Simulation summary

LiNbO3-type FeInO3 in R3c / r2SCAN meta-GGA / density: 6.43 g/cm³ / energy above competing phases: 48 meV/atom / cohesive energy: 4.84 eV/atom
yttrium zinc germanide (YZn₄Ge₂) in #36 / r2SCAN meta-GGA / density: 6.50 g/cm³ / energy above competing phases: 58 meV/atom / cohesive energy: 2.84 eV/atom / states at Fermi level: 0.22 per eV per atom
Cr2TiN2 in C2/m / r2SCAN meta-GGA / density: 5.78 g/cm³ / energy above competing phases: 93 meV/atom / cohesive energy: 5.28 eV/atom / states at Fermi level: 0.30 per eV per atom
Cd₄AsPBr₂ in #121 / r²SCAN+rVV10 / density: 5.04 g/cm³ / energy above competing phases: 55 meV/atom / cohesive energy: 2.30 eV/atom
dicobalt trioxide in #119 / r²SCAN+U+rVV10 / density: 4.78 g/cm³ / energy above competing phases: 318 meV/atom [measured: Co2O3 (hexagonal): density = 5.18 g/cm³]
CoAlB4 in Cmmm / r2SCAN meta-GGA / density: 4.39 g/cm³ / energy above competing phases: 217 meV/atom / cohesive energy: 5.48 eV/atom / states at Fermi level: 0.26 per eV per atom
Mn₇Cu₂Ga₃ intermetallic in #71 / r2SCAN meta-GGA / density: 7.03 g/cm³ / energy above competing phases: 46 meV/atom / cohesive energy: 3.38 eV/atom / states at Fermi level: 0.48 per eV per atom
VCu₂Zn intermetallic in #123 / r2SCAN meta-GGA / density: 8.00 g/cm³ / energy above competing phases: 40 meV/atom / cohesive energy: 3.51 eV/atom / states at Fermi level: 0.43 per eV per atom
PtAg intermetallic in #194 / r2SCAN meta-GGA / density: 15.68 g/cm³ / cohesive energy: 4.35 eV/atom / states at Fermi level: 0.39 per eV per atom
Ta2VBi in P4/mmm / r²SCAN+rVV10 / density: 12.79 g/cm³ / energy above competing phases: 36 meV/atom / cohesive energy: 6.06 eV/atom / states at Fermi level: 0.71 per eV per atom
CaMg4Zn4P6 in P-3m1 / r2SCAN meta-GGA / density: 3.51 g/cm³ / energy above competing phases: 8 meV/atom / cohesive energy: 3.06 eV/atom
magnesium platinum molybdenum oxide (MgPtMoO₆) in #2 / r2SCAN meta-GGA / density: 7.03 g/cm³ / energy above competing phases: 21 meV/atom / cohesive energy: 5.19 eV/atom
Y2Re3Rh3B4 in P6/mmm, no spin / r2SCAN meta-GGA / density: 11.23 g/cm³ / cohesive energy: 6.45 eV/atom / states at Fermi level: 0.447 per eV per atom
AuTaO4 in P21/m / r2SCAN meta-GGA / density: 9.59 g/cm³ / energy above competing phases: -29 meV/atom / cohesive energy: 5.68 eV/atom
niobium technetium oxide (Nb₄Tc₂O₁₅) in #2 / r2SCAN meta-GGA / density: 5.41 g/cm³ / cohesive energy: 6.26 eV/atom
VI3 in P42/m / r²SCAN+U+rVV10 / density: 4.84 g/cm³ / energy above competing phases: 53 meV/atom [measured: VI3 (phase not stated): density = 5.14 g/cm³ (293 K, pycnometry)]
titanium molybdenum nitride (Ti₃MoN₄) in #221 / r2SCAN meta-GGA / density: 6.37 g/cm³ / energy above competing phases: 95 meV/atom / cohesive energy: 6.35 eV/atom / states at Fermi level: 0.56 per eV per atom
Si₂Bi₂Se in #11 / r²SCAN+rVV10 / density: 6.67 g/cm³ / energy above competing phases: 61 meV/atom / cohesive energy: 3.58 eV/atom / states at Fermi level: 0.08 per eV per atom
Ti3MoN5 in Cm / r2SCAN meta-GGA / density: 5.56 g/cm³ / cohesive energy: 6.32 eV/atom / states at Fermi level: 0.20 per eV per atom
lithium gadolinium hafnium oxide (LiGdHfO₄) in #11 / r2SCAN meta-GGA / density: 7.38 g/cm³ / energy above competing phases: 41 meV/atom / cohesive energy: 6.74 eV/atom
Cu13Cd4Sb4S20 in P3, no spin / r²SCAN+rVV10 / density: 4.88 g/cm³ / cohesive energy: 3.59 eV/atom / states at Fermi level: 0.498 per eV per atom
barium magnesium indium nitride (BaMg₂In₂N₄) in #156 / r2SCAN meta-GGA / density: 5.60 g/cm³ / energy above competing phases: 120 meV/atom / cohesive energy: 3.75 eV/atom
ordered In₀.₅Al₁.₅O₃ in #61 / r2SCAN meta-GGA / density: 4.48 g/cm³ / energy above competing phases: 64 meV/atom / cohesive energy: 5.90 eV/atom
LiYTeS in #156 / r²SCAN+rVV10 / density: 4.06 g/cm³ / energy above competing phases: 97 meV/atom / cohesive energy: 4.62 eV/atom
lanthanum thorium manganese carbide (LaTh₂Mn₃C₆) in #38 / DFT (PBEsol) / density: 8.67 g/cm³ / energy above competing phases: 77 meV/atom / states at Fermi level: 0.48 per eV per atom
FeSnSe2O6 in P-1 / r²SCAN+U+rVV10 / density: 5.02 g/cm³ / energy above competing phases: 66 meV/atom
lutetium iron silicide (Lu₂Fe₃Si₄) in #63 / r2SCAN meta-GGA / density: 7.53 g/cm³ / energy above competing phases: 30 meV/atom / cohesive energy: 5.14 eV/atom / states at Fermi level: 0.32 per eV per atom
cadmium gold sulfide (Cd₂Au₂S₃) in #22 / r2SCAN meta-GGA / density: 6.93 g/cm³ / energy above competing phases: 82 meV/atom / cohesive energy: 2.98 eV/atom
zinc manganese tin oxide (Zn₂MnSnO₆) in #163 / r²SCAN+U+rVV10 / density: 6.15 g/cm³
Mn₂GeSe₅ in #6 / r²SCAN+rVV10 / density: 5.57 g/cm³ / energy above competing phases: 53 meV/atom / cohesive energy: 3.61 eV/atom / states at Fermi level: 0.25 per eV per atom
sodium iron scandium oxide (Na₂FeSc₃O₇) in #194 / r²SCAN+U / density: 3.84 g/cm³ / energy above competing phases: 29 meV/atom
Y6B in R-3m / r2SCAN meta-GGA / density: 4.22 g/cm³ / energy above competing phases: 152 meV/atom / cohesive energy: 4.40 eV/atom / states at Fermi level: 0.63 per eV per atom